Simulation summary

r2SCAN meta-GGA predicts that an In atom (bonded to 5 O at 2.07 to 2.36 Å) in amorphous phase of InGaZnO4 (270 K/ps quench) (pristine structure from quench run 1) (remark: such values missed their lab check, which had only other elements; a learned potential made the glass; the sign means little, as η is near 1) has a quadrupole coupling C_Q of ¹¹⁵In of -123 MHz and a field-gradient asymmetry η of 0.94.